amorphous HfO2 with 6.7 OH per 100 Å² of surface, reaction [I]* + HfCl4 → Cl* + [I]HfCl3* at a full inhibitor layer of iodoethane (bound by EtI → C2H5* + I*; 1.7 per nm²), less one molecule per cell,, cell footprint 1.19 nm²; HSE06-D3(BJ)//r2SCAN+rVV10 (remark: not checked against measurements; in the adsorbed product the ligand only bridges to the surface; one patch of a glass that a learned potential made); reaction energy from the separated reactants to the adsorbed products -2.08 eV
clean NiAl(110) surface, F atom (bonded to C; one of 2 alike) of intact adsorbed CF2, at a coverage of 1.08/nm²; r2SCAN on r2SCAN+rVV10 geometries (remark: at best metastable, as a reacted form is lower); initial-state Bader charge of F (no core hole) -0.68 e; atoms-in-molecules (AIM) charge on F with the core vacancy present and its charge counted 0.01 e; gain in QTAIM electron population of the adsorbate due to the core hole (exaggerates the charge transfer) 0.79
the transition state of the gas-phase silylation Ru(MeCp)2 + SiH4 → Ru(MeCp)(SiH3) + MeCpH, singlet path, step 2 of 2; MeCpH: 1-methylcyclopentadiene; ωB97X-D3(BJ); unsigned imaginary frequency ν_i 770 1/cm; Ru–H distance for the extra bond between the two reactants 1.65 Å; Mayer bond order (MBO) of the additional Ru–H bond linking the reactants 0.50; sum of Hirshfeld atomic charges Σq over the fragment from reactant 1 0.21 e
wurtzite AlN with Ca on 8.33% of the cation sites and Zr on 8.33% of the cation sites, (0001) film at +1% biaxial strain, one quasi-random Al40Ca4Zr4N48 cell; DFT-PBEsol (remark: the same calculation in r2SCAN+rVV10 missed its lab check); ε_∞,⊥ 5.13; optical dielectric constant along the c-axis 5.40
hydroxylated ZrO2(-111) in the monoclinic phase, with 4.5 bridging OH/nm², reaction O-H* + MoCl5 → O-MoCl4* + HCl at a full inhibitor layer of (dimethylamino)trimethylsilane (bound by SiMe3(NMe2) + H* → SiC3H9* + C2H7N; 3.0 per nm²), less one molecule per cell,, 1.33 nm² supercell, gas pressure 10 Pa; transition-state theory on optB88-vdW//r2SCAN+rVV10 (remark: not checked against measurements; from a constrained structure, not a true saddle; with estimated vibrations); log10 of the net rate per site in s⁻¹ at 250 °C, ignoring competing reactions 4.1; log10 of the net rate per site in s⁻¹ at 400 °C, ignoring competing reactions 4.1; log10 of the net rate per site in s⁻¹ at 550 °C, ignoring competing reactions 4.0
reaction intermediate of MoBr4 + BH3 → MoHBr3 + BH2Br (ligand exchange, gas phase), spin multiplicity 3, containing both old and new bonds; ωB97M-V//ωB97X-D3(BJ) (ωB97X-V for some structures) (remark: not checked against measurements); ΔH_298 with respect to the isolated reactants -71.0 kJ/mol
C2H4 adsorbed on Co/Si-terminated CoSi(100) precovered with 15.4 Si per nm², 1.17 nm² cell; rev-vdW-DF2 (remark: the surface itself rearranges); net adsorbate charge (Bader partitioning of the electron density) -1.23 e; ΔWF on adsorption -0.24 eV; wavenumber of the stiffest harmonic adsorbate mode 2978 1/cm
Si(001)-(2×1):Cl with a single Ge atom directly beneath the reaction site, reaction SiCl2(g) + Cl* → SiCl3* (insertion in a surface bond) at a surface Si atom, cell cross-section 2.36 nm² parallel to the surface; r2SCAN+rVV10; d(Si–Si) at the TS (bond formed) 2.74 Å; transition-state interatomic distance of the Si–Cl bond made in the reaction 2.49 Å; TS bond length of the Si–Cl bond that is cleaved 2.22 Å; minimum possible magnitude of the imaginary frequency at the saddle point 87 1/cm